DFT results

DFT-PBE run on MnCoSb4 in P2/m, (110) surface, 5.7 Å film finished: work function = 4.29 eV
PW91 run on PbBi in P4/mmm, no. 123, (110) slab, 10.0 Å thick film finished: work function = 3.75 eV
DFT-PBE run on cupric oxide in P42/mmc, no. 131, (101) slab, 5.1 Å thick film finished: density of states within about 0.2 eV of the Fermi level = 0.665 states/eV per atom
DFT (r2SCAN) run on zirconia in Pnma, no. 62, neutral zirconium vacancy, calculated in a cell of 24 atoms finished: net spin moment of the cell = 4 μB, largest spin moment on one atom = 0.746 μB